Calculated properties

HfV3O8 (space group Pmmm, no. 47) by SevenNet-l3i5 (machine-learned potential) => atomic volume 10.9 A^3/atom
BaYSiH (space group P-6m2, no. 187) by PET-OMat-S (machine-learned potential) => atomic volume 25.2 A^3/atom